DFT results

With r2SCAN-D4//ωB97X-D3(BJ), we obtain for NH2⁻ formation from CoF(NH2) by gas-phase DEA with loss of neutral CoF (remark: not checked against measurements; an electronic state is unsure; a ground state's spin is unsure) a thermochemical threshold energy at 0 K of 3.05 eV. With PBE0-D3(BJ)//ωB97X-D3(BJ), we obtain for the gas-phase dissociative ionization e⁻ + SnF4(SMe2) → SnF4 + Me2S⁺ + 2 e⁻ (remark: not checked against measurements) a thermochemical threshold energy at 0 K of 9.46 eV. Calculations on the gas-phase ion-pair formation e⁻ + PH2(OtBu) → PH2⁻ + OtBu⁺ (rearranged) + e⁻ with CCSD(T)//ωB97X-D3(BJ) (remark: not checked against measurements) yield a thermochemical threshold energy at 0 K of 8.09 eV. Calculations on the gas-phase dissociative ionization e⁻ + AlMe(NHMe) → AlMe + NHMe⁺ (rearranged) + 2 e⁻ with B2GP-PLYP-D3(BJ)//ωB97X-D3(BJ) (remark: not checked against measurements) yield a thermochemical threshold energy at 0 K of 8.66 eV. Calculations on dissociative electron attachment to gas-phase C2F3Br yielding CFBrCF⁻ + F (parent molecule: bromotrifluoroethylene) with ωB97M-V//ωB97X-D3(BJ) (remark: not checked against measurements) yield a thermochemical threshold energy at 0 K of 2.83 eV. Calculations on dissociative electron attachment to gas-phase RuI(CO) yielding Ru(CO)⁻ + I with r2SCAN-D4//ωB97X-D3(BJ) (remark: not checked against measurements; includes a large, rough spin-orbit shift; a ground state's spin is unsure) yield a thermochemical threshold energy at 0 K of 1.28 eV. With PBE0-D3(BJ)//ωB97X-D3(BJ), we obtain for the gas-phase ion-pair formation e⁻ + HfF4(NCMe) → HfF3(NCMe)⁺ + F⁻ + e⁻ (NCMe: acetonitrile) (remark: not checked against measurements) a thermochemical threshold energy at 0 K of 8.97 eV. Calculations on the gas-phase dissociative electron attachment e⁻ + HfCl3(OSiMe3) → HfCl3 + OSiMe3⁻ with ωB97M-V//ωB97X-D3(BJ) (remark: not checked against measurements) yield a thermochemical threshold energy at 0 K of 3.29 eV. Calculations on the gas-phase dissociative ionization e⁻ + n-Si4H10 → SiH3SiH2SiH2SiH2⁺ (rearranged) + H + 2 e⁻ (parent molecule: tetrasilane) with ωB97M-V//ωB97X-D3(BJ) (remark: not checked against measurements) yield a thermochemical threshold energy at 0 K of 10.11 eV. Calculations on the fragmentation of gaseous Zr(NH2) into Zr⁻ and NH2 upon electron attachment with PBE0-D3(BJ)//ωB97X-D3(BJ) (remark: not checked against measurements; a ground state's spin is unsure; an atom's spin-orbit lowering may be too small) yield a thermochemical threshold energy at 0 K of 3.40 eV. With B2GP-PLYP-D3(BJ)//ωB97X-D3(BJ), we obtain for dissociative electron attachment to gas-phase GaH3(THF) yielding H and GaH2(THF)⁻ as a loosely bound ion–neutral complex (thf: tetrahydrofuran) (remark: not checked against measurements) a thermochemical threshold energy at 0 K of 2.72 eV. Calculations on the gas-phase dissociative ionization e⁻ + SiF2(NEt2) → SiF(NEt2)⁺ + F + 2 e⁻ with B2GP-PLYP-D3(BJ)//ωB97X-D3(BJ) (remark: not checked against measurements) yield a thermochemical threshold energy at 0 K of 13.05 eV. With B2GP-PLYP-D3(BJ)//ωB97X-D3(BJ), we obtain for the gas-phase dissociative ionization e⁻ + InH2(SMe) → InH(SMe)⁺ + H + 2 e⁻ (remark: not checked against measurements) a thermochemical threshold energy at 0 K of 9.55 eV. With B2GP-PLYP-D3(BJ)//ωB97X-D3(BJ), we obtain for the gas-phase dissociative electron attachment e⁻ + SeH(OMe) → SeH⁻ + OCH3 (remark: not checked against measurements) a thermochemical threshold energy at 0 K of 0.05 eV. With PBE0-D3(BJ)//ωB97X-D3(BJ), we obtain for the reaction MoF2(NH2)(g) + e⁻ → MoF(NH2)⁺(g) + F⁻(g) + e⁻ (remark: not checked against measurements) a thermochemical threshold energy at 0 K of 9.89 eV. With PBE0-D3(BJ)//ωB97X-D3(BJ), we obtain for the gas-phase dissociative ionization e⁻ + RhCp(CO)(CNMe) → Rh(CO)(CNMe) + Cp⁺ + 2 e⁻ (CNMe: methyl isocyanide) (remark: not checked against measurements) a thermochemical threshold energy at 0 K of 11.75 eV. With ωB97M-V//ωB97X-D3(BJ), we obtain for the gas-phase dissociative ionization e⁻ + MoMeCl → MoCl⁺ + CH3 + 2 e⁻ (remark: not checked against measurements) a thermochemical threshold energy at 0 K of 10.32 eV. Calculations on the gas-phase dissociative ionization e⁻ + ZrCl3(OAc) → ZrCl3 + OAc⁺ (rearranged) + 2 e⁻ with PBE0-D3(BJ)//ωB97X-D3(BJ) (remark: not checked against measurements) yield a thermochemical threshold energy at 0 K of 12.98 eV. Calculations on the gas-phase ion-pair formation e⁻ + ZnEt(NEtMe) → ZnEt⁻ + NEtMe⁺ (rearranged) + e⁻ with PBE0-D3(BJ)//ωB97X-D3(BJ) (remark: not checked against measurements) yield a thermochemical threshold energy at 0 K of 7.36 eV. Calculations on the gas-phase dissociative ionization e⁻ + AlH2(OiPr) → AlH(OiPr)⁺ + H + 2 e⁻ with CCSD(T)//ωB97X-D3(BJ) (remark: not checked against measurements) yield a thermochemical threshold energy at 0 K of 10.26 eV. Calculations on the gas-phase dissociative ionization e⁻ + CF3OCHF2 → CF3O⁺ (much stretched) + CHF2 + 2 e⁻ (parent molecule: difluoromethyl trifluoromethyl ether) with B2GP-PLYP-D3(BJ)//ωB97X-D3(BJ) (remark: this method's mean absolute error is over its lab check's limit; DFT may falsely share the charge between the ion's pieces) yield a thermochemical threshold energy at 0 K of 17.16 eV. With B2GP-PLYP-D3(BJ)//ωB97X-D3(BJ), we obtain for the gas-phase ion-pair formation e⁻ + AlMe2(iPr) → AlMe2⁺ + iPr⁻ + e⁻ (remark: not checked against measurements) a thermochemical threshold energy at 0 K of 9.45 eV. Calculations on electron-impact dissociative attachment of CoCl2(OH2) gas forming CoCl(OH2) and Cl⁻ with ωB97M-V//ωB97X-D3(BJ) (remark: not checked against measurements) yield a thermochemical threshold energy at 0 K of 0.17 eV. Calculations on the gas-phase electron-impact dissociative ionization e + AlH(PH3) → Al(PH3)⁺ + H + 2e with r2SCAN-D4//ωB97X-D3(BJ) (remark: not checked against measurements) yield a thermochemical threshold energy at 0 K of 8.48 eV. With PBE0-D3(BJ)//ωB97X-D3(BJ), we obtain for the gas-phase electron-impact dissociative ionization TaO(NH2)2 + e⁻ → O⁺ + Ta(NH2)2 + 2e⁻ (remark: not checked against measurements) a thermochemical threshold energy at 0 K of 22.02 eV. With CCSD(T)//ωB97X-D3(BJ), we obtain for the gas-phase electron-impact dissociative ionization BrCN + e⁻ → Br⁺ + CN + 2e⁻ (parent molecule: cyanogen bromide) a thermochemical threshold energy at 0 K of 15.38 eV. With B2GP-PLYP-D3(BJ)//ωB97X-D3(BJ), we obtain for the gas-phase dissociative ionization e⁻ + ZrOF2 → ZrOF⁺ + F + 2 e⁻ (remark: not checked against measurements) a thermochemical threshold energy at 0 K of 13.63 eV. Calculations on electron-impact polar dissociation of GaF gas to F⁻ + Ga⁺ with r2SCAN-D4//ωB97X-D3(BJ) (remark: not checked against measurements) yield a thermochemical threshold energy at 0 K of 8.87 eV. With ωB97M-V//ωB97X-D3(BJ), we obtain for the gas-phase ion-pair formation e⁻ + SiCpH → SiH⁺ + Cp⁻ + e⁻ (remark: not checked against measurements) a thermochemical threshold energy at 0 K of 9.08 eV. Calculations on the RhH⁺ + PF3 + 2e⁻ channel in electron ionization of gas-phase RhH(PF3) with PBE0-D3(BJ)//ωB97X-D3(BJ) (remark: not checked against measurements) yield a thermochemical threshold energy at 0 K of 10.57 eV. Calculations on the gas-phase ion-pair formation e⁻ + AlMe(OtBu) → AlMe⁺ + OtBu⁻ + e⁻ with B2GP-PLYP-D3(BJ)//ωB97X-D3(BJ) (remark: not checked against measurements) yield a thermochemical threshold energy at 0 K of 9.38 eV. With r2SCAN-D4//ωB97X-D3(BJ), we obtain for the gas-phase dissociative ionization e⁻ + TeCl(OiPr) → Te(OiPr)⁺ + Cl + 2 e⁻ (remark: not checked against measurements) a thermochemical threshold energy at 0 K of 10.68 eV.